First-principles data

HgCd2STe2 (space group Imm2)
functional: HSE
calculated bandgap energy: 0.89 eV

ZnRuTi2 (space group P4/mmm), uniaxially strained by +1% along [001]
functional: rev-vdW-DF2
cell volume per atom: 14.8 Å³/atom

Zn2CaGe2 (space group Fmmm)
functional: MN12-SX
calculated bandgap energy: 0.00 eV

TiSnHf2O8 (space group Cmm2)
functional: revPBE0
calculated bandgap energy: 4.88 eV